DFT results

rhombohedral AlIn₄P₃As₂ [R3m, rhombohedral]; DFT (PBEsol); formation energy -0.24 eV/atom
BaPd4O8 [R-3m]; r2SCAN-L (remark: doubtful: it includes the strain energy of another functional's geometry); formation energy -0.89 eV/atom
Ti3SiN2 [P63/mmc]; r2SCAN meta-GGA; formation energy -1.53 eV/atom
rhombohedral Sc₂GeS [R3̄m, rhombohedral]; MS0; formation energy -1.43 eV/atom